orthorhombic strontium tantalum oxide (Sr2Ta2O7) (space group Cmcm), (110) surface, terminated by half a plane of O over Ta, 2 O, Ta, 2 O and Sr
functional: DFT (r2SCAN)
out-of-plane displacement of outer oxygen atoms (positive away from the slab centre): 0.37 Å

α-Al2O3 (space group R-3c), Mg on Al's site next to Zr on Al's site
functional: hybrid DFT (HSE06)
total magnetic moment in charge state +1: 1 Bohr magnetons
total magnetic moment in charge state 0: 0 Bohr magnetons
total magnetic moment in charge state -1: 1 Bohr magnetons
total magnetic moment in charge state -2: 2 Bohr magnetons

Y0.25Ca0.75TiO3 (space group Pnma), random solid solution
functional: r2SCAN+U
mean abs. μ_spin in Ti spheres: 0.18 Bohr magnetons

diamond cubic Si (space group Fd-3m), Au on Si's site next to interstitial Mn
functional: DFT (r2SCAN)
remark: Au_Si–Mn_i(+2) may not be converged; at or just beyond a band edge in HSE06
(+/2+) double donor level above the valence band: -0.14 eV

NaCl-type CsH(110), terminated by CsH over CsH, from the bulk band edges
functional: hybrid DFT (HSE06)
ionization potential (IP): 3.83 eV

zircon-type ScVO4, substitutional Mo impurity at the vanadium site
functional: r2SCAN with HSE06 band edges
remark: further charges may be stable
(0/+) donor level above the valence band: 3.65 eV
(0/+) donor level below the conduction band: 0.51 eV

Ag2GaBS4 (space group I-4), (101) surface, ending in S over B, from the bulk band edges
functional: DFT (r2SCAN)
ionization potential (IP): 6.13 eV

orthorhombic calcium tin selenide (Ca2SnSe3) (space group Immm), (011) surface, terminated by half a plane of Sn over Se
functional: r2SCAN+rVV10
out-of-plane displacement of outer tin atoms (positive away from the slab centre): -0.16 Å

trigonal barium indium gallium fluoride (BaInGaF6) (space group P3m1), H interstitial defect, defect formation energy minimized over growth conditions
functional: r2SCAN with HSE06 band edges
formation energy with the Fermi level at midgap: 2.08 eV

monoclinic Mg2Ag2In intermetallic (space group C2/c), (001) surface, terminated by Ag over Mg
functional: DFT (r2SCAN)
surface energy γ: 0.90 J m-2

Fe0.75Ti0.25Pt3 (space group Pm-3m), random alloy
functional: DFT (r2SCAN)
mean abs. μ_spin in Fe spheres: 3.62 Bohr magnetons
mean abs. μ_spin in Pt spheres: 0.09 Bohr magnetons

Sr3SiO (space group Pnma), La on Sr's site, site 4c at 0.01 0.25 0.06
functional: hybrid DFT (HSE06)
(0/+) donor level above the valence band: 0.70 eV
(0/+) donor level below the conduction band: 0.00 eV